First-principles data

[ωB97X-D3(BJ)] gaseous BH2(vinyl)⁻, doublet, anion of: vinylborane: B(center)–H(ligand) distance = 1.221 Å, B(center)–C(ligand) distance = 1.508 Å, C–B–H angle = 121 degrees, H-B-H bond angle = 118 degrees
[PBE0-D3(BJ)] gaseous [BH2(OEt)]2: central-atom-to-ligand B-H distance = 1.205 Å, central-atom-to-ligand B-O distance = 1.539 Å, q_IAO of the central B = 0.07 e, atoms-in-molecules (AIM) charge of the central B atom = 2.06 e, M–M distance, where M is the central atom = 2.177 Å
[ωB97X-D3(BJ)] gaseous BH2(OSiMe3), name: (trimethylsiloxy)borane: B(center)–H(ligand) distance = 1.204 Å, B–O distance = 1.344 Å, H-B-H bond angle = 121 degrees, smallest ∠(H–B–O) = 118 degrees, maximum H-B-O angle = 121 degrees
[ωB97X-D3(BJ)] product complex of the gas-phase ligand exchange MoH2Cp2 + BCl3 → MoHCp2Cl + BHCl2, singlet spin state: boron–hydrogen distance for the bond that the reaction forms = 1.19 Å, boron-hydrogen bond order from Mayer analysis for the bond that the reaction forms = 0.96
[PBE0-D3(BJ)] gaseous BH2(OEt): central-atom-to-ligand B-H distance = 1.196 Å, central-atom-to-ligand B-O distance = 1.338 Å, q_IAO of the central B = 0.15 e, atoms-in-molecules (AIM) charge of the central B atom = 2.05 e
[ωB97X-D3(BJ)] gaseous BHBr, name: bromohydridoboron: B–H distance = 1.193 Å, B–Br distance = 1.870 Å, Br–B–H angle = 124 degrees
[PBE0-D3(BJ)] gaseous BH2I: central-atom-to-ligand B-H distance = 1.187 Å, central-atom-to-ligand B-I distance = 2.100 Å, q_IAO of the central B = -0.18 e, atoms-in-molecules (AIM) charge of the central B atom = 1.59 e
[PBE0-D3(BJ)] gaseous BH2(OiPr): central-atom-to-ligand B-H distance = 1.196 Å, central-atom-to-ligand B-O distance = 1.337 Å, q_IAO of the central B = 0.14 e, atoms-in-molecules (AIM) charge of the central B atom = 2.05 e
[ωB97X-D3(BJ)] gaseous BHMe⁻, singlet, anion of: hydrido(methyl)boron: B(center)–H(ligand) distance = 1.243 Å, B–C distance = 1.611 Å, C–B–H angle = 105 degrees
[ωB97X-D3(BJ)] activated complex in the gas-phase addition reaction between WOCl₄ and BH₃ that gives WH(BH₂O)Cl₄, reaction step 1 of 2 on the singlet potential energy surface: length of the B–H bond that is cleaved in the reaction = 1.21 Å, MBO of the B–H bond that breaks in the reaction = 0.90, tungsten–hydrogen distance for the bond that the reaction forms = 2.80 Å, tungsten-hydrogen bond order from Mayer analysis for the bond that the reaction forms = 0.08, boron–oxygen distance for the bond that the reaction forms = 1.85 Å, boron-oxygen bond order from Mayer analysis for the bond that the reaction forms = 0.36
[ωB97X-D3(BJ)] gaseous BHI, name: hydridoiodoboron: B–H distance = 1.192 Å, B–I distance = 2.072 Å, H–B–I angle = 125 degrees
[ωB97X-D3(BJ)] gaseous BH(NEt2), name: (diethylamido)hydridoboron: B(center)–H(ligand) distance = 1.202 Å, B–N distance = 1.376 Å, H–B–N angle = 125 degrees
[ωB97X-D3(BJ)] gaseous BH(OH2)⁺, doublet, cation of: aquahydridoboron: B(center)–H(ligand) distance = 1.185 Å, B–O distance = 1.442 Å, H–B–O angle = 118 degrees